Simulation summary

formula & space group & case & theory & remark & result \\
\hline
ZrS$_2$O$_8$ & C2/m & at the lattice parameters of PtS$_2$O$_8$ & DD-PBE0 & - & computed band gap 7.00 eV \\
RhCu7 & Fm-3m & - & GFN1-xTB (tight binding) & without LO-TO splitting & highest zone-center phonon frequency 179 cm⁻¹ \\